Simulation summary

DFT (r2SCAN) predicts that KCuC2 (C2/m) has a static dielectric constant ε_0 of 6.
PBEsol+DMFT predicts that Sc3HfZr2Ni6 (C2/m) has a highest long-lived on-site d-electron moment in the paramagnetic (PM) phase of 0.079 μ_B, a max. instantaneous d moment of 1.039 μ_B and a quasiparticle mass enhancement of 1.154.